Computed values

compound; case; method; remark; QCC C_Q for In-115 [MHz]
amorphous In-Zn oxide (In:Zn = 2:1); "In atom (bonded to 6 O; 3.90 Å from the defect) at an O vacancy holding one H (charge -1; as H on metal; the missing O was bonded to 2 In and 2 Zn; nearest metals Zn at 2.1 Å, Zn at 2.2 Å, In at 2.5 Å, In at 2.5 Å and In at 3.2 Å)"; HSE06 on r²SCAN geometries; "such values missed their lab check, which had only other elements; a learned potential made the glass; the structure isn't a minimum in HSE06; it may ionize in a larger cell; metals trap two of the electrons, and in HSE06 such forms are almost never as stable as charge +1; includes a lasting rearrangement of the glass"; 195